wurtzite AlN in P63mc, H in an interstitial position (H_i), charge -1, C3v symmetry, local vibrational mode: the 2nd highest of 2 | RPBE at r²SCAN's lattice | harmonic wavenumber: 1342 cm-1
the aqueous cleavage of the Zn-O bond of Zn(OH)(H2O)2-OZn(OH)(H2O)2 (a cluster model of an oxide of In, Ga, Zn or Sn, such as IGZO or ITO) by Cl⁻, 3 further explicit waters, etchant at 1 mol/L, a path on which the metal first binds the new group | r²SCAN-D4/SMD//B3LYP-D4 (remark: this method missed its lab check; the metal has fewer neighbors than in many solids, so may react far more easily than its film; the metal may hold too few waters; ωB97M-V's barriers on metals are below measured ones; forms with a further bridge, which can be much lower, were left out) | Gibbs energy barrier at 25 °C (largest rise from the reactants or any minimum reached first): 34.2 kJ/mol | log10 of the Eyring rate per bond in s⁻¹ (25 °C, 1 mol/L of etchant): 6.8
monoclinic ZrO2 in P21/c, Ag on Zr's site, in its lowest form at each charge | DD-r²SCAN (remark: not checked against measurements) | relaxation volume (charge -1, Fermi level at the valence band top): 1.8 Å³ | relaxation volume (charge -1, Fermi level at the conduction band bottom): 1.5 Å³ | slope of the formation energy with tensile biaxial strain in the (001) plane (charge -1, Fermi level at the valence band top): -130 meV/% | slope of the formation energy with tensile strain under uniaxial stress along [100] (charge -1, Fermi level at the valence band top): -11 meV/%
amorphous BN with sp² bonding, reaction B-N + H2 → B-H + H-N of one molecule with one B-N bond, lowest identified by screening such bonds | rev-vdW-DF2 on r²SCAN+rVV10 geometries (remark: the same calculation in r2SCAN+rVV10 missed its lab check on reaction energies; the glass is a bond-switching model) | reaction energy (from the free gas and the empty glass, negative if favourable): -2.36 eV
(Zn, W)-codoped w-AlN with Zn on 12.5% and W on 4.17% of cation sites, fully relaxed, single Al40Zn6W2N48 SQS, single domain | DFT-PBEsol (remark: not checked against measurements) | elastic constant C11: 338 GPa | elastic constant C12: 133 GPa | elastic constant C13: 108 GPa | elastic constant C33: 298 GPa | elastic constant C44: 94 GPa
the gas-phase oxidative addition Co(CO)2(NO) + CH3CH2I → Co(C2H5)I(CO)2(NO) | transition-state theory with Eckart tunneling on r²SCAN-D4//ωB97X-D3(BJ) (remark: the same calculation in ωB97M-V missed its lab check on rates; spin-contaminated; may be far slower at low pressure; backside and radical paths weren't searched) | log10 of the rate constant in cm³ molecule⁻¹ s⁻¹ (100 °C, high-pressure limit): -19.5 | log10 of the rate constant in cm³ molecule⁻¹ s⁻¹ (200 °C, high-pressure limit): -18.6 | log10 of the rate constant in cm³ molecule⁻¹ s⁻¹ (300 °C, high-pressure limit): -18.0 | log10 of the rate constant in cm³ molecule⁻¹ s⁻¹ (400 °C, high-pressure limit): -17.5
monoclinic HfO2(-111) hydroxylated to 2.3 bridged and 2.3 terminal OH groups/nm², O atom (bonded to H and C; accepting an H bond from O) of intact adsorbed hexafluoroacetylacetone (enol), 0.76 nm⁻² coverage | r²SCAN+rVV10 (remark: at best metastable, as a reacted form is lower; a bond of the surface opens) | bond length O-H: 0.97 Å | bond length O-C: 1.43 Å | hydrogen-bond length from H to its acceptor (accepted from O): 1.80 Å | height above the adsorbate-free surface's top heavy atom: 1.2 Å
perovskite CaTiO3 with 1 Ge for Ti in 8 formula units, stress-free, space group P-1 | r²SCAN+rVV10 (remark: not checked against measurements) | share of O in the valence band edge: 0.95 | share of Ti in the conduction band edge: 0.95
amorphous phase of In-Ga-Zn-O with 2:3:1 cation stoichiometry, O atom (bonded to 3 In and 1 Zn at 1.98 to 2.22 Å), melt-quench model no. 2, without defects | r²SCAN with semicore states (remark: such values missed their lab check; a learned potential made the glass) | quadrupole coupling C_Q of ¹⁷O: 1.42 MHz
oxygen at the Σ3 (112)[1-10] symmetric tilt grain boundary in fcc rhodium, Γ = 1/0.71 atoms/nm² | DFT-r2SCAN (remark: not checked against measurements) | free-surface segregation energy from an interstitial site in bulk Rh (negative if bound) (solute at its most stable site on either fracture surface): -3.34 eV
amorphous InGaZnO4, O atom (bonded to 1 In and 2 Ga; 2.96 Å from the defect) at an O vacancy holding two H (charge +2; as one H on metal and a hydroxyl; the missing O was bonded to 2 In and 1 Ga; nearest metals Ga at 1.8 Å, In at 2.1 Å, In at 3.0 Å, Ga at 3.7 Å and Ga at 3.7 Å) | HSE06 on r²SCAN geometries (remark: such values missed their lab check; a learned potential made the glass) | quadrupole coupling C_Q of ¹⁷O: 5.43 MHz
ferroelectric LiTaO3 in R3c, substitutional Cu impurity at the Li site (Cu_Li) | DD-RSH-CAM (remark: less sure for a partly filled d or f shell; this method missed its lab check) | transition level above valence band (+2/+1): 1.74 eV | transition level below conduction band (+2/+1): 4.88 eV | transition level above valence band (+1/0): 4.83 eV | transition level below conduction band (+1/0): 1.79 eV
F-transfer step from adsorbed BF2 to the Mo(321) surface, BF2* → BF* + F* | RPBE//rev-vdW-DF2 (remark: not checked against measurements) | reaction energy (each species adsorbed separately): -1.26 eV
bixbyite In2O3 in Ia-3, In vacancy (V_In), In site in a shell of 6 O, mean radius 2.19 Å, charge states -1 and -2 with net moments of 0 μB and 1 μB respectively, the -1 state being metastable | HISS (remark: one charge is never the lowest (negative U); a lower electronic state was found; from an extrapolated curve; such values missed their lab check) | relaxation energy (charge -2, from the geometry of charge -1): 3.88 eV
gaseous SeHF, name: fluorohydridoselenium | CCSD(T)//ωB97X-D3(BJ) | adiabatic electron affinity: 1.04 eV
H–Si(100)(2×1) with one Si–H bond per dimer atom, C atom (in C2HF3O2; bonded to 3 F and C) of reacted CF3COOH (inserted into a surface Si-Si bond), 0.85 nm⁻² coverage | PBEsol ΔSCF on r²SCAN+rVV10 geometries (remark: other products may be lower; less sure, as electrons probably drifted into a level that the hole pulls down) | core-level C 1s binding energy (from the vacuum level of the adsorbate-free surface, calibrated to one measured line): 296.59 eV